{"formula": "huntite-type LaFe₃(BO₃)₄", "case": "(112̄3) slab, terminated by 2 O (out of 3 O) over B, a half-occupied layer of Fe, O, a half-occupied layer of O, Fe, a half-occupied layer of B, O (out of LaO), a half-occupied layer of O and 3 O, from the bulk band edges", "xc": "r2SCAN+U", "electron affinity [eV]": 4.35}
{"formula": "Li₂O", "sg": "Pnma, #62", "case": "(101) slab, terminated by Li₂O over Li, from the bulk band edges", "xc": "DFT-HSE06", "remark": "The electron affinity lies outside the usual range, so it may be wrong", "ionization potential (IP) [eV]": 3.23}
{"formula": "Sr₂Si₅N₈", "sg": "Pmn2₁, #31", "case": "neutral V(Sr) center, Wyckoff 2a, (x, y, z) = (0, 0.13, 0.37), Sr-rich chemical potentials", "xc": "DFT-r2SCAN", "formation energy before relaxation [eV]": 7.38}
{"formula": "SrLa₂O₄", "sg": "Fd3̄m, #227", "case": "F(O) center", "xc": "r2SCAN with HSE06 band edges", "remark": "further charges may be stable", "charge-state transition level (+/-) referenced to the VBM [eV]": 4.87, "charge-state transition level (+/-) under the CBM [eV]": 0.28}